According to NEVPT2, YZnAsO (P4/nmm, tetragonal) has an energy of Co²⁺'s ⁴T1(F) band of 0.835 eV and an energy of Co²⁺'s ⁴T1(P) band of 2.27 eV.

At the r²SCAN+rVV10 level, Cs₂SnSe₃ (111̄) (C2/m, monoclinic) shows a surface energy of 0.19 J/m2.

According to HSE06, Ho₃ScO₆ (R3̄, rhombohedral) has an energy of formation of -3.75 eV/atom.

At the r2SCAN level, CaNi₄Zn (P6̄m2, hexagonal) shows a volume of 13.9 Å³/atom.

According to r2SCAN, Mg₂PdAl₃ (112̄3) (R3̄m, rhombohedral) has a surface energy of 0.97 J/m2.

At the r²SCAN+rVV10 level, Rb₂HgPdBr₆ (I4/mmm, tetragonal) shows a volume of 32.3 Å³/atom.

At the r2SCAN level, Ag at an interstitial site in Na₂CdGe₂Se₆ (Cc, monoclinic) (remark: may include the filling of a band) shows a binding energy of one added Ag atom of -1.20 eV.

According to r²SCAN, against HSE06's band edges, Ni at an interstitial site in Bi₇Ta₃O₁₈ (P1, triclinic) has a defect's donor level, below the conduction-band bottom of 1.06 eV and a defect's deepest level, from the nearer band edge of 1.30 eV.

According to r²SCAN+rVV10, ordered Mg₀.₅Hg₀.₅Te (I4̄2d, tetragonal) has a density of 5.83 g/cm³, an energy above competing phases of 15 meV/atom and a cohesive energy of 2.46 eV/atom.

According to r2SCAN, hexagonal epsilon-niobium mononitride (101̄1) has a work function of 3.93 eV. Experiment gives NbN (phase not stated) a work function of 3.92 eV.

According to QSGW, Ge₂SiO₆ (Ibam, orthorhombic) has a calculated band gap of 9.27 eV.

At the r2SCAN level, TaMn₃Pt₁₂ (P4/mmm, tetragonal) shows a density of 18.42 g/cm³, an energy above competing phases of 11 meV/atom, a cohesive energy of 5.96 eV/atom and a states at Fermi level of 0.64 per eV per atom.